Calculated properties

unsupported (001) nanosheet comprising 6 cationic layers of orthorhombic Pca21-ZrO2, polar axis [001], 1×2 slab with 2 OH⁻ added to the positively poled face and 2 H⁺ to the negatively poled face, 2 Zr replaced by Lu and 1 O removed per 53 Å² cell, Lu in the outermost cation layer of the positively poled face; r2SCAN+rVV10 (remark: not checked against measurements); solution energy of Lu taking up bixbyite Lu2O3 and giving off monoclinic ZrO2: 0.001 eV per Lu